Calculated properties

| compound | case | theory | remark | result |
|---|---|---|---|---|
| oxygen vacancy (V_O) close to the interface between amorphous HfO2 and amorphous InGaZn4O7 | with the Fermi level at the a-InGaZn4O7 VBM and O2 molecules as reference state, 0.6 Å into a-InGaZn4O7 from interface 1, bonds to 1 gallium, 1 hafnium and 1 zinc | HSE | one site in one model; a nearby site is lower; a lower state of another sort isn't counted; includes a wider rearrangement of the stack; not converged with the cell's size; a lower structure may be missing; not checked against measurements | formation energy, charge state +2 -1.34 eV |
| O vacancy near the interface, SiO2 on Si3N4 | 0.2 Å into the a-Si3N4 layer from interface 1, bonded to 2 Si, E_F at E_V(a-Si3N4), reference: O2 molecules | r²SCAN | one site in one model; the defect moves or rebonds away from this site; not checked against measurements | formation energy, charge state +1 6.64 eV |
| MoF adsorbed on tetragonal MoSi2(110) with mixed Mo/Si termination | - | rev-vdW-DF2 | this method missed its lab check | ΔE_f (vs. Mo(s), HF(g), H2(g)) 0.03 eV |
| Al(CH₃CH(CH₂)CH₃)3Cl* on γ-TiAl(110) with Al termination | - | RPBE//rev-vdW-DF2 | the same calculation in rev-vdW-DF2 missed its lab check | formation energy referenced to solid Al and gas-phase CH4, HCl and H2 8.79 eV |